Computed values

Hf-Cr-Fe-Al compound Hf₄CrFeAl₆ (space group P3̄m1) / DFT-r2SCAN / shear modulus 98 GPa / Young's modulus 233 GPa
WMn4B2 (space group Cmmm) / DFT-r2SCAN (remark: the magnetic order is undecided) / net moment 0.00 μB/atom
cobalt nickel gallium arsenide CoNiGaAs (space group Pmn2₁), (011) face / DFT-r2SCAN / surface energy 1.50 J/m2
lithium mercury sulfide Li₂HgS₂ (space group I4/mmm) / r2SCANh / net moment 0.00 μB/atom
B20 manganese monogermanide(110) surface / DFT-r2SCAN / work function 4.68 eV
thulium rhodium antimonide Tm₃Rh₈Sb₄ (space group Fm3̄m) / DFT-r2SCAN / energy of formation -0.80 eV/atom
francium tungsten chloride FrWCl₇ (space group P1) / DFT-r2SCAN (remark: the magnetic order is undecided) / net moment 0.00 μB/atom
CaMgBeP2 (space group P21/m) / a learned potential, on a structure that the potential relaxed and DFT didn't / volume by a learned potential, on a structure that it relaxed and DFT didn't 18.56 Å³ per atom / formation energy by a learned potential, on a structure that it relaxed and DFT didn't -0.925 eV per atom / energy above rivals by a learned potential, on a structure that it relaxed and DFT didn't 64 meV per atom